clean TiN(100) surface, reaction MoCl5 → MoCl4* + Cl* at a full inhibitor layer of octylphosphonic acid (bound by OctPO3H2 → PC8H18O3* + ½ H2; 5.0 per nm²), less one molecule per cell,, surface cell area 1.78 nm² by r2SCAN+rVV10 (remark: an unconfirmed saddle) => Bader charge of the reacting Ti atom at the transition state 1.90 e, Bader charge of the reacting Mo atom at the transition state 1.74 e, Bader charge of the reacting Cl atom at the transition state -0.71 e